First-principles data

According to DFT-PBE, the (001) surface plane of Ni3Bi4 (C2/m) (11.1-Å-thick slab) has a surface energy γ of 0.39 J m⁻².

According to DFT (r2SCAN), Fe2PdPt5 (Fmmm) (remark: doubtful: it includes the strain energy of another functional's geometry) has a formation enthalpy of -0.24 eV/atom.

At the DFT-PBEsol level, the (10-10) surface plane of BaCa2F6 (P-3m1) (10.5-Å-thick slab) shows an ionisation energy of 6.93 eV.

At the DFT-PBEsol level, Hf2TiN3 (I4/mmm) shows a mean density of states in a window of roughly ±0.2 eV centred on EF of 0.334 states/eV per atom.

At the r2SCAN+D3(BJ) level, Cl substituting for O (site 3 of 3) in Ta2O5 (Cmmm) (1 in 20) (remark: doubtful: it includes the strain energy of another functional's geometry) shows an energy of substitution of 3.59 eV.

At the HSE06@PBE level, the (11-20) surface plane of Ba2PCl (R-3m) (9.2-Å-thick slab) shows a CBM depth below vacuum of 1.60 eV.

At the DFT (r2SCAN) level, the (100) surface plane of eta2-AlCu (6.0-Å-thick slab) shows a surface energy γ of 1.58 J m⁻².

According to r2SCAN+rVV10, Al6As2PSb3 (Cm) has a reciprocal of the direction-averaged inverse hole effective mass of 0.225 m₀.

At the DFT-PBEsol level, Sc2GeSiO7 (Cm) shows a calculated bandgap energy of 4.47 eV.

According to DFT-PBE, a neutral missing strontium atom (v_Sr) in cubic Laves phase SrPd2 (Fd-3m) (supercell size: 24 atoms) has an average outward displacement of the defect's nearest neighbors of -0.066 angstrom and a maximum atomic displacement in the host lattice of 0.487 angstrom.

According to PBE+D3(BJ), a nanosheet of CaPb3I8 (P-3m1) (layer number N = 1) has an avg. NN distance rNN of 3.181 angstrom, a distance between the outermost atomic planes of 3.827 angstrom and an a-axis length of 9.073 angstrom.

At the DFT (r2SCAN) level, Ta2Fe2BiSb (P-4m2) shows a ρ_calc of 12.50 g/cm3, an avg. NN distance rNN of 2.582 angstrom, an average distance from Sb to its 4 nearest neighbors of 2.570 angstrom and an average distance from Bi to its 4 nearest neighbors of 2.608 angstrom.